Computed values

According to a mean-field microkinetic model on RPBE//rev-vdW-DF2 (worse than guessing on published processes), ruthenium thermal ALD on the Ru(0001) surface by alternating Ru(CHD)(CO)3 and HCOOH pulses (doses: 10 Pa for 2 s then 100 Pa for 10 s, with 5 s purges, chd: 1,3-cyclohexadiene) (remark: this model missed its lab check; the model has no sink for the precursor's carbon, so any that stays limits growth; unlimited, CVD-like growth from an endless supply of gas, with solid C favoured) has a net number of Ru atoms deposited per unit area per cycle at 200 °C of 150 atoms/nm² and a net number of Ru atoms deposited per unit area per cycle at 300 °C of 2900 atoms/nm².